First-principles data

When Rh(CH2CHCH2)2(ads) on N-precovered Rh(111) with an N areal density of 3.8 × 10^14 cm⁻² (in-plane cell area 1.57 nm²) is calculated with RPBE//rev-vdW-DF2 (remark: the same calculation in rev-vdW-DF2 missed its lab check on clean surfaces), the formation energy relative to Rh(s), CH4(g) and H2(g) is 7.42 eV.
When SiIN(C(CH3)(NCH(CH3)2))(CH(CH3)2) on a CoSi2(110) surface with Co and Si atoms in its terminating layer is calculated with rev-vdW-DF2 (remark: this method missed its lab check), the ΔE_form against gas-phase CH4, NH3, SiH4, HI and H2 is 3.97 eV.
When N_O in amorphous In-Ga-Zn-O (In:Ga:Zn = 3:1:2) (originally fourfold-coordinated O site, 1.93 Å to Zn, 2.17 Å to In, 2.22 Å to Zn, 2.26 Å to In, Fermi level at the bottom of the conduction band, ½N2 and ½O2 as references) is calculated with r²SCAN (remark: a learned potential made the glass; not checked against measurements, and a related check on crystals missed; one site in one model; includes a lasting rearrangement of the glass), the defect formation energy E^f[X^q] for q = +1 is 5.07 eV.
When an interstitial N2 molecule in amorphous In-Ga-Zn oxide (In:Ga:Zn = 1:1:2) (at a site beside a void where it rests at charge 0 as an N2 molecule, with N bonded to no metal, and N bonded to no metal, Fermi level at the conduction band minimum, against N2 gas) is calculated with DD-PBE0 (remark: a learned potential made the glass; not checked against measurements; without dispersion; one site in one model), the defect formation energy E^f[X^q] for q = 0 is 0.93 eV.
We ran HSE06 on an extra carbon atom in an interstitial position near the SiO2/SiC(1-100) boundary (4H polytype) (0.6 Å into the amorphous SiO2 from interface 2, bonded to 1 C + 1 O at charge +2, bonded to 1 C + 2 Si at charge -2, Fermi level at the VBM of 4H-SiC, against graphite) (remark: one site in one model; not converged with the cell's size; not checked against measurements) and found that its E^f (q = -2) is 9.05 eV.
We ran optB88-vdW//rev-vdW-DF2 on atomic H adsorbed on Si-terminated PtSi(011) (axes b < a < c) precovered with 6.3 Cl per nm² (in-plane cell area 1.58 nm²) (remark: the same calculation in rev-vdW-DF2 missed its lab check on clean surfaces; the surface itself rearranges) and found that its formation energy relative to H2(g) is -0.02 eV and its ΔE_ads relative to the clean surface (positive = weaker adsorption) is 0.62 eV.
We ran HSE06 (relaxed in HSE06) on self-trapped holes (a peroxide at charge +2) in amorphous Ga-Zn oxide (Ga:Zn = 2:1) (averaged over sites at the valence band maximum, Fermi level at the CBM, relative to the defect-free film) (remark: a learned potential made the glass; not checked against measurements, and a related check on crystals missed) and found that its defect formation energy E^f[X^q] for q = +2 is 4.85 eV and its defect formation energy E^f[X^q] for q = +1 is 2.71 eV.
When NH2 on CH2CHCH2/Ir(211) at a precoverage of 1.8 CH2CHCH2/nm² (in-plane cell area 1.09 nm²) is calculated with optB88-vdW//rev-vdW-DF2 (remark: the same calculation in rev-vdW-DF2 missed its lab check on clean surfaces), the E_f (vs. NH3(g), H2(g)) is -1.10 eV and the ΔE_ads relative to the clean surface (positive = weaker adsorption) is 0.19 eV.
When In on Hf's site near the interface of amorphous HfO2 on amorphous InGaZn4O7 (6.0 Å into the amorphous HfO2 from interface 2, at a site bonded to 6 O, Fermi level at the VBM of amorphous InGaZn4O7, against tetragonal In and hcp Hf) is calculated with HISS (remark: one site in one model; a hybrid's energy for a metal is a doubtful reference; not checked against measurements), the E^f (q = +1) is 5.90 eV, the E^f (q = 0) is 8.45 eV and the E^f (q = -1) is 10.22 eV.
We ran rev-vdW-DF2 on CH3CC adsorbed on Al-terminated D023-ZrAl3(110) (remark: this method missed its lab check) and found that its E_f (vs. CH4(g), H2(g)) is 3.51 eV.
We ran optB88-vdW//rev-vdW-DF2 on NH2(ads) on Br-precovered Mo(321) with an Br areal density of 6.3 × 10^14 cm⁻² (in-plane cell area 1.11 nm²) (remark: the same calculation in rev-vdW-DF2 missed its lab check on clean surfaces) and found that its E_f (vs. NH3(g), H2(g)) is -1.20 eV and its ΔE_ads relative to the clean surface (positive = weaker adsorption) is 0.55 eV.
When HfH(NH2)Cl2 adsorbed on Hf/N-terminated HfN(100) is calculated with rev-vdW-DF2 (remark: this method missed its lab check), the formation energy w.r.t. Hf(s) + HCl(g) + NH3(g) + H2(g) is -7.35 eV.
We ran HSE06 (relaxed in HSE06) on substitutional F on the O site in amorphous In-Ga-O (In:Ga = 1:1) (O site, d(O–Ga) = 1.84, 1.84 Å and d(O–In) = 2.18 Å in the pristine structure, EF = E_CBM, chemical potentials from ½F2 and ½O2) (remark: a learned potential made the glass; not checked against measurements; one site in one model; includes a lasting rearrangement of the glass) and found that its defect formation energy E^f[X^q] for q = +1 is -0.35 eV.
When Al(CH3)2 adsorbed on I-precovered (5.7 nm⁻²) Al-terminated Al3Ta(110) (in-plane cell area 1.4 nm²) is calculated with RPBE//rev-vdW-DF2 (remark: the same calculation in rev-vdW-DF2 missed its lab check on clean surfaces; an adsorbed state may be short-lived), the formation energy relative to Al(s), CH4(g) and H2(g) is 0.76 eV.
We ran rev-vdW-DF2 on SiH3SiHSiH3 adsorbed on Co/Si-terminated CoSi(100) precovered with 3.4 CO per nm² (1.17 nm² cell) (remark: this method missed its lab check on clean surfaces; an adsorbate has partly split) and found that its E_f (vs. SiH4(g), H2(g)) is -3.07 eV and its ΔE_ads relative to the clean surface (positive = weaker adsorption) is 0.43 eV.
We ran r²SCAN on interstitial O near the a-Al2O3/a-InGaZn4O7 interface (depth 0.1 Å in a-Al2O3 from interface 1, 2 O bonds at charge +2, 2 Al + 3 Zn bonds at charge -2, Fermi level at the a-InGaZn4O7 valence-band maximum, referenced to O2 molecules) (remark: one site in one model; its depth differs with its charge; not checked against measurements) and found that its E^f (q = +1) is 1.36 eV.